Simulation summary

* Ca4Mg (110) (space group P-421c), 5.0 Å slab: hybrid DFT (HSE06) calculated band gap 0.00 eV
* SnZn2Sb2 (space group I4cm), (100) surface, 8.3 Å film: DFT (PBEsol) calculated band gap 0.00 eV
* ScVO3 (space group Pnma), neutral F interstitial, 40-atom cell: LC-ωPBE (remark: doubtful) calculated maximum bandgap in the neighbourhood of the Fermi energy 6.315 eV
* Ta2RuN3 (10-10) (space group P-62m), 17.7 Å slab: WC (remark: doubtful: it includes the strain energy of another functional's geometry) surface energy γ 3.36 J m⁻²
* MgZrNi2, (110) thin film, t ≈ 9 Å, outermost Mg atoms replaced with Al: DFT (PBEsol) average nearest-neighbor distance 2.520 Å, height difference Δz between the highest and lowest atoms 6.615 Å, first-neighbor distance from a substitutional site to the film's host atoms 2.509 Å
* MgCdS2 (space group P-4m2), (100) surface, 14.2 Å film: hybrid DFT (HSE06) calculated band gap 3.10 eV
* Y2CuAl3 (space group P63/mmc), (10-10) surface, 4.8 Å film: hybrid DFT (HSE06) (remark: doubtful: it includes the strain energy of another functional's geometry) surface energy γ 1.24 J m⁻²
* CaScAuTe3 (space group P21/m), (001) surface, 9.6 Å film: DFT (r2SCAN) electron affinity (EA) 4.18 eV